First-principles data

Formula  Space group  Case  Method  Remark  Result
TaRuCu  I4mm  platinum on the ruthenium site, 1 in 9  DFT (r2SCAN)  -  density of states within about 0.4 eV of the Fermi energy 0.575 states/eV per atom
Sr2Ru2As2N  C2/m  -  DFT (LDA)  -  density of states within about 0.4 eV of the Fermi energy 0.506 states/eV per atom
Mn2B  I4/mcm  cobalt on the manganese site, 1 in 16  DFT (r2SCAN)  doubtful  density of states within about 0.4 eV of the Fermi energy 0.592 states/eV per atom; spin polarization near EF -0.13 %; total spin magnetic moment of the cell 7.801 μ_B; maximum site-projected spin moment 2.522 μ_B
BaMg2AgZn  I4mm  -  vdW-DF2  -  density of states within about 0.4 eV of the Fermi energy 0.644 states/eV per atom
TaS2  R-3m  -  r²SCAN+rVV10  -  density of states within about 0.4 eV of the Fermi energy 0.436 states/eV per atom
Sc4Cu2ZnAl  R-3m  neutral zinc monovacancy, 32-atom cell  hybrid DFT (HSE06)  -  density of states within about 0.4 eV of the Fermi energy 0.550 states/eV per atom
CaPdNi3B  P6/mmm  -  r²SCAN+rVV10+SOC  -  density of states within about 0.4 eV of the Fermi energy 0.555 states/eV per atom
Ti4VAl2C3  R3m  neutral carbon monovacancy (site 2 of 3), 40-atom cell  r²SCAN+D3(BJ)-ATM  -  density of states within about 0.4 eV of the Fermi energy 0.430 states/eV per atom